Calculated properties

formula & space group & case & theory & remark & result \\
\hline
Al$_{7}$BN$_{8}$ & Cm & silicon interstitial defect, alloy with an ordered atomic arrangement & DD-RSH-CAM & a lower state may be missing; not converged with the cell's size; this method missed its lab check on levels & emission width at 300 K (hole capture at charge +1) 0.77 eV \\
gaseous AsMe2(OSiMe3) & - & name: dimethyl(trimethylsiloxy)arsine & binary-encounter-Bethe (BEB) theory on Hartree-Fock orbitals with an ωB97M-V threshold & not checked against measurements & electron energy at the peak of the ionization cross section 73 eV \\